Calculated properties

According to hybrid DFT (HSE06), Tl3AsSe3 (space group R3m) (on the r2SCAN+rVV10 structure) has a calculated band gap of 1.02 eV. Measurements on it find a band gap of 1.3 eV.